Computed values

1. baddeleyite-type hafnia, Ir_Hf center, spin magnetic moments of 0 and 1 μB in charge states +1 and 0, respectively: hybrid DFT (HSE06) (remark: the spin is unsure; a lower electronic state was found; such energies were too low in their lab check) vertical emission energy for radiative capture of an electron by the defect in charge state +1 2.60 eV, vertical optical ionization energy, electron to the conduction band, initial charge state 0 5.43 eV
2. 4H-silicon carbide in #186, Fe_i center, μ_tot(q = +2) = 2 μB, μ_tot(q = +1) = 3 μB, q = +2 in a metastable atomic configuration: hybrid DFT (HSE06) (remark: a lower electronic state was found; such energies were too low in their lab check) vertical emission energy for radiative capture of an electron by the defect in charge state +2 2.39 eV, E_abs for hole photoemission to the valence band from q = +2 (vertical) 0.75 eV
3. zinc-blende SiGe in F-43m, Pd on Si's site, an ordered alloy, net spin 0 μB at charge 0 and 1 μB at charge -1: DFT (r2SCAN) (remark: the same atoms are lower as another defect; the spin is unsure; such energies were too low in their lab check) vertical emission energy for radiative capture of an electron by the defect in charge state 0 0.13 eV, vertical optical ionization energy, electron to the conduction band, initial charge state -1 0.35 eV, vertical transition energy for radiative hole capture, initial charge state -1 0.42 eV, E_abs for hole photoemission to the valence band from q = 0 (vertical) 0.64 eV
4. diamond cubic silicon, Pt_Si center, spin magnetic moments of 1 and 0 μB in charge states +1 and 0, respectively: hybrid DFT (HSE06) (remark: the spin is unsure; such energies were too low in their lab check) vertical emission energy for radiative capture of an electron by the defect in charge state +1 0.63 eV, vertical optical ionization energy, electron to the conduction band, initial charge state 0 0.96 eV, vertical transition energy for radiative hole capture, initial charge state 0 0.18 eV, E_abs for hole photoemission to the valence band from q = +1 (vertical) 0.51 eV